DFT results

formula; space group; case; method; remark; result
tetragonal Ba1 O8 Sr1 W2; I-4m2; neutral O vacancy (VO) (site 1 of 2), relative to the pure elements, supercell of 36 atoms; HSE06; -; defect formation enthalpy ΔHf 5.15 eV
rhombohedral Al2 Pt1 Sr1(11-20); R-3m; 10.8 Å thick film; PBEsol; doubtful; density of states N(E) averaged over approximately EF ± 0.2 eV 0.736 states/eV per atom